{"compound": "F-43m InP(110) on I-42d ZnSnP2(110)", "method": "DFT-HSE06", "remark": "not checked against measurements", "valence offset (film less substrate) [eV]": -0.03, "conduction offset (film less substrate) [eV]": -0.36}
{"compound": "P-4m2 AlInP2(112) [zincblende (110)] on Pca21 Bi2MoO6(100)", "method": "r²SCAN+rVV10", "work of separation [J/m²]": 1.22, "shortest distance across [Å]": 1.80, "interface dipole [eV]": 0.10}
{"compound": "TiS/3C-SiC(110) metal-semiconductor junction", "method": "r²SCAN with HSE06 band edges", "remark": "this method failed its lab check", "electron barrier [eV]": 0.53, "hole barrier [eV]": 1.69}
{"compound": "orthorhombic NiGe(101)/SiC(110) [F-43m] interface", "method": "r²SCAN+rVV10", "shortest distance across [Å]": 1.95, "interface dipole [eV]": -0.32}
{"compound": "rock-salt MgO(100)/β-Mo2N(001) interface", "method": "r²SCAN+rVV10", "remark": "carriers leaked into the film; an idealized interface; this method failed its lab check", "inverse interface capacitance with frozen ions [m²/F]": 0.6, "added equivalent oxide thickness with frozen ions [Å]": 0.2}
{"compound": "Be substituting for Ga at the NiAl(001)/GaAs(001) interface", "system": "1.56 x 10^14 cm^-2", "method": "DFT-r2SCAN", "remark": "a lone dopant may differ; an idealized interface; this method failed its lab check on Si and Ge", "shift of the electron barrier (doped less clean) [eV]": 0.35}
{"compound": "ScCu2Ga on 6H-SiC(000-1)", "method": "r²SCAN with HSE06 band edges", "remark": "this method failed its lab check", "electron barrier [eV]": 0.89, "hole barrier [eV]": 2.02}
{"compound": "rhombohedral Ga2O3(0001)/orthorhombic GeS(100) interface", "method": "r²SCAN+rVV10", "work of separation [J/m²]": 0.76, "shortest distance across [Å]": 1.97, "interface dipole [eV]": 0.19}
{"compound": "interface between Pd(111) and ilmenite-structured ZnTiO3(10−14)", "method": "r²SCAN+rVV10", "remark": "this method failed a lab check: a work of adhesion's change between two substrates", "work of separation [J/m²]": 1.30, "work of adhesion (at most twice the metal's surface energy) [J/m²]": 1.30, "contact angle [degrees]": 108}
{"compound": "cubic CuBr(100) deposited on tetragonal Ga2AsP(001) [zincblende (100)], lattice match 4", "method": "r²SCAN+rVV10 with HSE06 band edges", "remark": "not checked against measurements", "valence offset (film less substrate) [eV]": 0.05, "conduction offset (film less substrate) [eV]": 0.48}
{"compound": "interface between In(101) and TiSi2(001) (C54 type)", "method": "r²SCAN+rVV10", "work of separation [J/m²]": 1.59, "work of adhesion (at most twice the metal's surface energy) [J/m²]": 1.03, "contact angle [degrees]": 0, "spacing [Å]": 2.45}
{"compound": "Ti-for-Ni substitution at the NiSi0.5Ge0.5(10-1)/Si0.5Ge0.5(111) interface", "system": "1.88 x 10^14 cm^-2", "method": "DFT-HSE06", "remark": "a lone dopant may differ; an idealized interface; the same calculation in r2SCAN failed its lab check", "energy relative to the main interface site (in place of Ni, in the second atomic layer of NiSi0.5Ge0.5) [eV]": 0.00, "energy relative to the main interface site (in place of Ni, in the interior of NiSi0.5Ge0.5) [eV]": 1.23}
{"compound": "trigonal CaMg2Sb2(0001) deposited on orthorhombic SrBi2Ta2O9(100)", "method": "r²SCAN+rVV10 with HSE06 band edges", "valence offset (film less substrate) [eV]": 3.27, "conduction offset (film less substrate) [eV]": 0.71}
{"compound": "crystalline PtZn on a-HfO2, interfacial oxygen 4.5 nm⁻²", "method": "DFT-r2SCAN", "remark": "a learned potential made the glass", "work function of the parted electrode [eV]": 5.555, "unrelaxed work of separation [J/m²]": 3.076}
{"compound": "interface between CuPd(110) and HfO2(100) (polar orthorhombic hafnia type)", "method": "r²SCAN+rVV10 with HSE06 band edges", "electron barrier [eV]": 2.16}
{"compound": "CrSi on c-BN(110)", "method": "r²SCAN with HSE06 band edges", "remark": "this method failed its lab check", "electron barrier [eV]": 2.62, "hole barrier [eV]": 3.16}